Simulation summary

When NbRuSi (space group Pnma) is calculated with DFT (r2SCAN), the bulk modulus B_0 is 242 GPa.

We ran DFT (r2SCAN) on tetragonal Sr2Pt3Zn4Sn (space group P-4m2, #115) and found that its bulk modulus B_0 is 89 GPa.

When tetragonal HfFe4Al8 (space group I4/mmm, #139) is calculated with DFT (r2SCAN), the bulk modulus B_0 is 132 GPa.

We ran DFT (r2SCAN) on tetragonal Ca3Ag2Au (space group P4/mmm, #123) and found that its bulk modulus B_0 is 45 GPa.

When orthorhombic Ti3Ta2B6 (space group Cmmm, #65) is calculated with DFT (r2SCAN), the bulk modulus B_0 is 260 GPa.

We ran DFT (r2SCAN) on hexagonal BaPt3Al2 (space group P6/mmm, #191) and found that its bulk modulus B_0 is 128 GPa.

We ran DFT (r2SCAN) on trigonal Rh3Si2 (space group P-3m1, #164) and found that its bulk modulus B_0 is 226 GPa.

We ran DFT (r2SCAN) on hexagonal Hf2Nb2Al3 (space group P6/mmm, #191) and found that its bulk modulus B_0 is 143 GPa.